Crystal  Case  Theory  Remark  C_Q(¹⁷O) [MHz]  Asymmetry η_Q of the quadrupole coupling tensor
amorphous InGaZnO4 (cooled at 3 K/ps)  O atom (bonded to 1 In, 1 Ga and 2 Zn; 2.93 Å from the defect) at an O vacancy holding one H (charge +1; as H on metal; the missing O was bonded to 2 In, 1 Ga and 1 Zn; nearest metals Ga at 1.6 Å, Zn at 2.0 Å, In at 2.2 Å, In at 2.6 Å and Zn at 3.3 Å)  r2SCAN  such values missed their lab check; a learned potential made the glass  -3.77  0.46